tetragonal SrGa$_{2}$S$_{4}$ (space group I422, No. 97) was studied in DFT (PBEsol), where its mean electron mass equals 0.40 electron masses.
monoclinic Sn$_{2}$SiSeS$_{3}$ (space group Cm, No. 8) was studied in hybrid DFT (HSE06), where its mean electron mass equals 0.58 electron masses.
Within DFT (r2SCAN), monoclinic Na$_{2}$AlScTe$_{4}$ (space group P2/m, No. 10) (remark: doubtful: the gap is so narrow that the bands may be inverted) is found to have a mean electron mass of 0.35 electron masses.
monoclinic In$_{3}$GaAl$_{8}$As$_{12}$ (space group Cm, No. 8) was studied in DFT (PBEsol), where its mean electron mass equals 0.08 electron masses.
Within HSE12, orthorhombic CsK$_{2}$Cl$_{3}$ (space group Immm, No. 71) is found to have a mean electron mass of 0.44 electron masses.
Within r2SCAN+D4+SOC, In3P2As (space group Pmn21) is found to have a mean electron mass of 0.05 electron masses.
Within vdW-DF-cx, WTe2 (space group P-6m2) is found to have a mean electron mass of 0.45 electron masses.
Within DFT (PBEsol), SnSiO4 (space group Cc) is found to have a mean electron mass of 0.54 electron masses.